Within r²SCAN, CdZn$_2$S$_3$ (P3m1) is found to have a lattice constant a of 3.910 Å and a lattice constant c of 9.702 Å.
A 2D form of GeBi$_2$Te$_4$ (R$\bar{3}$m) (1 monolayer) was studied in LDA, where its calculated smallest direct gap equals 1.111 eV. In the lab, bulk GeBi2Te4 (trigonal, R-3m) shows a band gap of 0.19 eV.
β-ZrSi (010) (Cmcm) (9.9 Å slab) was studied in GGA-PBEsol, where its surface energy equals 2.24 J/m2.
Within GGA-PBEsol, LuNbO4 (Cmmm) is found to have a volume of 12.7 Å³/atom.
A neutral Sb monovacancy (V$_\text{Sb}$) in a sheet of GeYSbTe$_4$ (cell size N$_{atoms}$ = 28) was studied in GGA-PBE (remark: doubtful: the moment doesn't fit the electron count, so bands are partly filled on this k-mesh), where its calculated widest gap near the Fermi level equals 0.767 eV and its calculated gap between filled and empty levels equals 0.000 eV.
The neutral vacancy (V$_\text{Si}$) (site 1 of 2) in R8 Si (R$\bar{3}$) (-1% biaxial (0001) strain, 32-atom supercell, elemental reference states) was studied in GGA-PBEsol, where its formation energy equals 2.31 eV.
IrNiGe$_2$ (100) (Pmn2$_1$) (5.4 Å slab) was studied in GGA-PBE, where its mean distance to the nearest neighbour equals 2.405 Å, its distance between the film's outermost nuclei equals 3.578 Å and its shortest distance between two atoms equals 2.365 Å.
A Zn substitutional on Si (Zn$_\text{Si}$) in VCoSi (F$\bar{4}$3m) (1 of 8 replaced) was studied in LDA (remark: doubtful: the moment doesn't fit the electron count, so bands are partly filled on this k-mesh), where its net spin moment of the cell equals 0.847 μB and its largest spin moment on one atom equals 0.195 μB.
The (010) surface of BaSeS (Cc) (7.2 Å film) was studied in PBE+D3, where its electron affinity equals 2.58 eV.
The (110) surface of rock-salt MgS (Fm-3m) (7.3 Å film) was studied in HSE06@PBE, where its calculated smallest direct gap equals 2.849 eV.
Within r²SCAN, a S substitutional on P (S$_\text{P}$) (site 3 of 4) in Ga$_3$Al$_2$NP$_4$ (R3m) (6.25% S substitution) is found to have a lattice constant a of 3.747 Å, a lattice constant c of 45.68 Å, a mean distance from the doped site to its 4 nearest neighbours of 2.409 Å and a change in volume per atom of 0.303 %.
A (010) slab of TiSi$_2$ (roughly 10 Å in thickness, outermost Si sites occupied by Ge) was studied in GGA-PBE, where its work function equals 4.57 eV.
Sb$_4$SSe$_2$Te$_3$ (Cm) was studied in r²SCAN+D4, where its calculated band gap equals 0.25 eV.
Within GGA-PBEsol, ScAlO$_3$ perovskite (001) (4.9 Å slab) is found to have a surface energy of 1.76 J/m2.
Within PET-OMat-S (machine-learned potential), a neutral Ni monovacancy (V$_\text{Ni}$) (site 1 of 2) in CoNi$_3$Si$_8$ (C2/m) (36-atom supercell, referenced to the pure elements) is found to have a formation energy of 2.46 eV.
A neutral Te monovacancy (V$_\text{Te}$) in AgAlTe$_2$ (R$\bar{3}$m) (28-atom supercell, referenced to the pure elements) was studied in PET-OMat-S (machine-learned potential), where its formation energy equals 0.86 eV.